First-principles data

PdPtHf4 (space group P4/mmm, No. 123), (001)-plane biaxial strain: -1.5%
functional: MACE-MPA-0 (machine-learned potential)
total energy per atom referenced to zero strain: 3.572 meV/atom
half-trace of the in-plane stress tensor (compression negative): -1.809 GPa

FeSrBa2O6 (space group Fm-3m, No. 225)
functional: optB88-vdW
volume per atom: 15.2 A^3/atom